Computed values

Calculations on an In atom (bonded to 5 O; 3.53 Å from the defect) at an O vacancy holding one H (charge -1; as H on metal; the missing O was bonded to 1 Ga and 2 Zn; nearest metals Ga at 1.8 Å, Zn at 2.1 Å, Zn at 2.6 Å, In at 2.9 Å and Ga at 3.1 Å) in low-density non-crystalline InGaZnO4 (mass density 5.53 g/cm³) with DFT-r2SCAN (remark: such values missed their lab check, which had only other elements; a learned potential made the glass; the structure isn't a minimum in HSE06; it may ionize in a larger cell; metals trap two of the electrons, and in HSE06 such forms are almost never as stable as charge +1; includes a lasting rearrangement of the glass) yield a nuclear quadrupole interaction constant C_Q(¹¹⁵In) of -224 MHz and an electric field gradient asymmetry parameter of 0.54. Calculations on an In atom (bonded to 5 O and 1 H; to 5 O without the defect; 2.29 Å from the defect) at an O vacancy holding one H (charge +1; as H on metal; the missing O was bonded to 4 In; nearest metals In at 2.0 Å, In at 2.3 Å, In at 2.4 Å, In at 2.4 Å and In at 3.4 Å) in amorphous In-Ga-Zn oxide (In:Ga:Zn = 3:1:2) with HSE06 on r²SCAN geometries (remark: such values missed their lab check, which had only other elements; a learned potential made the glass; the structure isn't a minimum in HSE06; includes a lasting rearrangement of the glass) yield a nuclear quadrupole interaction constant C_Q(¹¹⁵In) of -180 MHz. Calculations on an In atom (bonded to 5 O; to 6 O without the defect; 3.17 Å from the defect) at an O vacancy holding one H (charge +1; as H on metal; the missing O was bonded to 3 In and 1 Zn; nearest metals Zn at 2.1 Å, In at 2.1 Å, In at 2.6 Å, In at 3.1 Å and In at 3.2 Å) in amorphous In-Zn mixed oxide with a molar In-to-Zn ratio of 1:2 with DFT-r2SCAN (remark: such values missed their lab check, which had only other elements; a learned potential made the glass) yield a nuclear quadrupole interaction constant C_Q(¹¹⁵In) of 264 MHz and an electric field gradient asymmetry parameter of 0.65. With LAK on r²SCAN geometries, we obtain for an In atom (bonded to 6 O; 2.57 Å from the defect) at interstitial H (charge +1; as a hydroxyl; nearest metals In at 2.5 Å, In at 2.6 Å, In at 2.8 Å, Ga at 3.1 Å and In at 3.1 Å) in amorphous multicomponent oxide with In, Ga and Zn cations in a mole ratio of 4:1:1 (remark: such values missed their lab check, which had only other elements; a learned potential made the glass; the sign means little, as η is near 1) a nuclear quadrupole interaction constant C_Q(¹¹⁵In) of 237 MHz.